Crystal	Case	Method	Remark	log10 of the forward rate constant from the adsorbed state (s⁻¹) at 250 °C
amorphous HfO$_{2}$ with 6.7×10¹⁴ OH/cm²	reaction GaCl3 → GaCl2* + Cl* at a full inhibitor layer of aniline (bound by aniline + OH* → C6H6N* + H2O; 4.2 per nm²), less one molecule per cell,, in-plane cell area 1.19 nm², pressure of the gas 10 Pa	transition-state theory on HSE06-D3(BJ)//r2SCAN+rVV10	not checked against measurements; one patch of a glass that a learned potential made; with estimated vibrations	8.3